First-principles data

Formula & Symmetry & Method & Enthalpy of formation [eV/atom] \\
\hline
tetragonal Y4Ga2N (yttrium gallium nitride) & I4/mmm & DFT-PBEsol & -0.9 \\
scheelite-type YVO4 & I41/a & r2SCAN+rVV10 & -3.3 \\
monoclinic MgPSe2S & C2/m & HSE06+D3 & -0.8 \\
rhombohedral CO2 & R-3c & r2SCAN+rVV10 & -1.4 \\